compound; symmetry; method; result
Cd4ZnTe5; I-4m2; PBEsol; electron effective mass 0.06 electron masses
Pt₃Cu₅; R3̄m, rhombohedral; LAK; formation energy -0.19 eV per atom